Calculated properties

| Compound | Space group | Case | Method | Remark | Result |
|---|---|---|---|---|---|
| PbBi2O4 | No. 166 | - | HSE06+D3 | - | cell volume per atom 19.1 Å3/atom |
| SrTiO3 (strontium titanium oxide) | No. 161 | - | DFT (r2SCAN) | - | signed distance to the hull of all other phases (positive above) -47 meV/atom |
| HfTaCo4 | No. 216 | - | DFT (r2SCAN) | - | cell volume per atom 13.2 Å3/atom |
| Re9Ir | No. 38 | - | DFT (r2SCAN) | - | net spin moment 0.00 μB/atom |
| Li2Cd3SiTe3S3 | No. 1 | - | DFT (r2SCAN) | - | net spin moment 0.00 μB/atom |
| HfZrC | C2/m | - | DFT (r2SCAN) | - | G-modulus 62 GPa; Young's modulus (Y) 162 GPa |
| GeSi6Se12S2 | No. 82 | gap: HSE06, wavelength: 190, period: 100, width: 30, height: 150 | Meep, on r²SCAN with the gap of HSE06 | - | WGP extinction ratio at 190 nm 42.2 dB; transmission of the wire grid at 190 nm 26 % |
| Bi2SbAs | No. 227 | - | r²SCAN+rVV10 | - | E_form 0.04 eV/atom |
| CaCo2B2 | No. 70 | - | DFT (r2SCAN) | - | E_form -0.31 eV/atom |
| spinel magnesium chromite | - | (100) surface | DFT (r2SCAN) | may be polar | surface formation energy 2.02 J m-2 |
| LiMg2SbP | No. 156 | - | rev-vdW-DF2 | - | E_form -0.44 eV/atom |
| Be2SiO4 (beryllium orthosilicate) | No. 122 | temperature: 300 | DFT (r2SCAN) | - | lattice contribution to the c-axis thermal conductivity at 300 K from Boltzmann transport theory at the r2SCAN level 84.61 W m⁻¹ K⁻¹ |
| Ti3GaC2 | No. 194 | - | r²SCAN with the coupling to phonons | - | Sommerfeld coefficient γ (r2SCAN, SOC-corrected where applicable) 4.82 mJ/(mol K²) |
| Ac2O3 | C2/m | (11-2) surface | DFT (PBEsol) | - | surface formation energy 0.72 J m-2 |
| Na4Li8Sn3Bi | No. 221 | - | DFT (r2SCAN) | - | G-modulus 19 GPa; Young's modulus (Y) 46 GPa |
| CsAg3Hg2SnAs4Te2Se10 | C2 | temperature: 300 | Boltzmann equation in r²SCAN+rVV10 | - | mean phonon thermal conductivity κph at 300 K calculated using r2SCAN with van der Waals corrections 0.26 W m⁻¹ K⁻¹; κ_lat along the lowest-conductivity axis (T = 300 K, BTE, r²SCAN) 0.23 W m⁻¹ K⁻¹; κL,max/κL,min at 300 K (r2SCAN, BTE) 1.28; mean relative spectral width of the phonon modes at 300 K from Boltzmann transport theory at the r²SCAN level 5.20 %; r2SCAN BTE coherent share of κ_lat at 300 K 49.00 % |